Computed values

r²SCAN predicts that amorphous La50Hf38Bi12 oxide (remark: a learned potential made the glass) has a static dielectric constant of 22.7.

r²SCAN predicts that a-Se-Sb-Ge (30 at.% Sb and 8 at.% Ge, balance Se) (remark: a learned potential made the glass) has a static dielectric constant of 18.7.

r²SCAN predicts that amorphous Sb34Ge16S50 (remark: a learned potential made the glass) has a static dielectric constant of 16.6.

r²SCAN gives amorphous silicon lithium oxide (Si0.95Li0.05O1.925) (remark: a learned potential made the glass) a static dielectric constant of 3.99.